| Compound | Space group | System | lab value | Method | Remark | Enthalpy of formation [eV per atom] |
|---|---|---|---|---|---|---|
| AgMg | R-3m | - | AgMg (Pm-3m): formation enthalpy -37 kJ/mol | LAK | - | -0.03 |
| TiSnS3Se | P3m1 | - | - | PBE+D3(BJ) | - | -0.89 |
| ordered Mg0.5Cd0.5O | P3m1 | - | - | r2SCAN | - | -1.97 |
| WTeO6 | - | sheet | - | PBE | - | -1.27 |
| YAl3N4 | P3m1 | - | - | PBE | doubtful: it includes the strain energy of another functional's geometry | -1.24 |
| IrPt3Si4 | Pm | - | - | r2SCAN | - | -0.74 |
| cubic ZrO2 | Fm-3m | - | ZrO2 (baddeleyite, P21/c): formation enthalpy -258.2 kcal/mol | LDA | doubtful: it includes the strain energy of another functional's geometry | -3.93 |
| Ga3As2Sb | I-4m2 | - | - | PBE+D3 | - | -0.26 |
| TaWCo4 | F-43m | - | - | PBEsol | - | -0.14 |
| VTaNbC3 | P3m1 | - | - | vdW-DF | doubtful: it includes the strain energy of another functional's geometry | -0.61 |
| PtNi3Ge4 | Pm | - | - | r2SCAN | doubtful: it includes the strain energy of another functional's geometry | -0.32 |
| A15 V3Al | - | - | - | SevenNet-l3i5 (machine-learned potential) | - | -0.14 |
| InGaTeSe | Ima2 | - | - | r2SCAN | - | -0.46 |
| Zr5CrSb9 | P4/n | - | - | PBE | - | -0.47 |
| orthorhombic GeS | Pnma | - | formation enthalpy -69 kJ/mol, or -0.358 eV/atom (orthorhombic) | optB88-vdW | - | -0.49 |
| Li4NbZn3O8 | R-3m | - | - | PBEsol | - | -1.87 |
| NbWSSe3 | P3m1 | - | - | LAK | doubtful: it includes the strain energy of another functional's geometry | -0.74 |
| Au7Zn | P2/m | - | - | PW91 | doubtful: it includes the strain energy of another functional's geometry | -0.02 |
| NaSbTe2 | R-3m | - | - | PBEsol | - | -0.44 |
| Fe2CoNiB4 | Pm | - | - | PET-OMat-S (machine-learned potential) | - | -0.33 |
| Ag2TlCrF6 | P4/mnc | - | - | PBE+U | - | -2.09 |
| Pb3GeSe4 | - | atomically thin sheet | - | LDA | - | -0.05 |
| NbWO4 | Pmn2_1 | - | - | r2SCAN | doubtful: it includes the strain energy of another functional's geometry | -2.30 |
| In2Au2O3S3 | C2 | - | - | r2SCAN | doubtful: it includes the strain energy of another functional's geometry | -0.65 |
| MnTiAsBi | P3m1 | - | - | MACE-MPA-0 (machine-learned potential) | - | -0.26 |
| InCr2SbO6 | R3 | - | - | PBE+U | - | -2.01 |
| chalcopyrite CuGaSe2 | - | - | formation enthalpy -316.6 kJ/mol | LDA | - | -0.46 |
| TaN | P-62m | - | TaN (hexagonal): formation enthalpy -251 kJ/mol (298 K) | r2SCAN+SOC | - | -1.35 |
| Pb2ZrTiO6 | Pmm2 | - | - | LAK | doubtful: it includes the strain energy of another functional's geometry | -2.76 |
| BiSbTe3 | Cm | - | - | PBE+D3(BJ) | - | -0.18 |
| Sr2CaFeO4 | Pmmm | - | - | PBE | doubtful: it includes the strain energy of another functional's geometry | -2.15 |
| RbHgBr3 | Pm-3m | - | - | PET-OMat-S (machine-learned potential) | - | -1.07 |